[B3LYP-D4/C-PCM with no outer waters] [Ge(C6H4O7)(OH)2(H2O)]2- (solvent: water), octahedral, singlet, ligand bound by 1 alcohol O and 2 carboxyl O; ligand, in any protonation state: citrate: length of the O–H bond to the most positive H atom = 0.972 angstrom, zero-point energy (ZPE) = 418.7 kJ/mol, CN_Ge = 6
[B3LYP-D4/C-PCM with no outer waters] [GaCl(H2O)5]2+ in water, geometry: octahedral, multiplicity: 1: length of the O–H bond to the most positive H atom = 0.974 angstrom, zero-point energy (ZPE) = 334.7 kJ/mol, CN_Ga = 6
[B3LYP-D4/C-PCM with no outer waters] water-solvated [Co(C2H6O7P2)(H2O)4] complex, octahedral, quartet, ligand bound by 2 phosphoryl O, protonated at alcohol O and phosphoryl O ×2; ligand, in any protonation state: 1-hydroxyethane-1,1-diphosphonate: length of the O–H bond to the most positive H atom = 0.973 angstrom, zero-point energy (ZPE) = 543.1 kJ/mol, CN_Co = 6
[B3LYP-D4/C-PCM with no outer waters] water-solvated [Ge(C3H2O4)2(H2O)2] complex, octahedral, singlet, ligand bound by 4 carboxyl O; ligand, in any protonation state: malonate: length of the O–H bond to the most positive H atom = 0.976 angstrom, zero-point energy (ZPE) = 424.3 kJ/mol, CN_Ge = 6
[B3LYP-D4/C-PCM with no outer waters] water-solvated [Sn(NO3)(OH)3(H2O)2] complex, octahedral, singlet, ligand bound by 1 O; ligand, in any protonation state: nitrate: length of the O–H bond to the most positive H atom = 0.974 angstrom, zero-point energy (ZPE) = 274.5 kJ/mol, CN_Sn = 6
[B3LYP-D4/C-PCM with no outer waters] aqueous-phase [NbO(OH)4(H2O)]−, distorted octahedral, S = 0: length of the O–H bond to the most positive H atom = 0.970 angstrom, zero-point energy (ZPE) = 200.4 kJ/mol, CN_Nb = 6
[B3LYP-D4/C-PCM with no outer waters] aqueous [Ru(NH3)2(H2O)4]³⁺, octahedral, doublet: length of the O–H bond to the most positive H atom = 0.974 angstrom, zero-point energy (ZPE) = 479.2 kJ/mol, CN_Ru = 6
[B3LYP-D4/C-PCM with no outer waters] aqueous [Co(C3H6NO2)(H2O)4]⁺, octahedral, quartet, ligand bound by 1 amine N and 1 carboxyl O; ligand, in any protonation state: β-alaninate: length of the O–H bond to the most positive H atom = 0.971 angstrom, zero-point energy (ZPE) = 515.9 kJ/mol, CN_Co = 6